Calculated properties

Task: estimate the PBE+D2 result for TiSiC2 (P3m1) (-0.75% biaxial strain parallel to (0001)).
Answer: average volume per atom 11.6 Å³ per atom

Task: estimate the PET-MAD-S 1.6+D3(BJ) (machine-learned potential) result for AsAl2BN4 (Cm).
Answer: frequency of the lowest Γ-point optical mode (negative values denote imaginary frequencies) 55.99 1/cm

Q: What does PET-MAD-S 1.6 (machine-learned potential) give for ordered W0.5Mo0.5 (Cmmm)?
A: The ΔE (vs. Imma phase) is 1.99 meV/atom.

Q: What does PBE give for zinc germanium nitride (R3m) (+0.8% biaxial strain parallel to (0001))?
A: The E_strain is 1.558 meV/atom and the avg. in-plane stress (+ = tension) is 2.533 GPa.

Q: What does PBE give for NbTaSc2N4 (P3m1) (external pressure of 2.5 GPa)?
A: The volume strain ε_V is -0.934 %.

Q: What does MACE-MPA-0 (machine-learned potential) give for Zn2HgO3 (P3m1)?
A: The G_Hill is 25.71 GPa, the VRH Young's modulus is 71.29 GPa, the elastic tensor component C11 is 145.1 GPa, the elastic tensor component C12 is 76.24 GPa, the elastic tensor component C13 is 76.39 GPa and the elastic tensor component C33 is 203.4 GPa.

Q: What does r²SCAN give for L12-ordered Pt3Ni (remark: doubtful)?
A: The net magnetic moment μ is 0.45 μ_B/atom.

Q: What does PBE give for α-calcium pentafluoroaluminate (shear strain of +3% between the [001] and [010] directions)?
A: The average distance from each atom to its closest neighbor is 1.874 Å, the shortest center-to-vertex distance in the Al coordination polyhedron is 1.777 Å and the d_max from Al to its first coordination shell is 1.907 Å.